First-principles data

LDA gives ordered MgSn₀.₅Si₀.₅O₃ [#146] a calculated energy gap of 3.29 eV. PBEsol gives D022 TiAl3 [I4/mmm] (at 3 GPa) a calculated energy gap of 0.00 eV. As measured, TiAl3 (phase not stated) at ambient pressure has a band gap of 0 eV (metallic, no gap). PBEsol gives a nanosheet of SnPtSe₄ (-1% in-plane biaxial strain) a calculated energy gap of 0.74 eV. PBE gives Nb4C3N [Pm-3m] (on the lattice of V4C3N) a calculated energy gap of 0.00 eV.